First-principles data

At the SevenNet-0 (machine-learned potential) level, orthorhombic lanthanum orthoantimonate (LaSbO4) (space group Cmc2_1, no. 36) (remark: without LO-TO splitting) shows a highest zone-center phonon of 732 cm-1.
According to PET-MAD-S 1.6 (machine-learned potential), trigonal As2Ga3P (space group P3m1, no. 156) (+1.5% biaxial strain parallel to (0001)) (remark: without LO-TO splitting) has a highest zone-center phonon of 346 cm-1.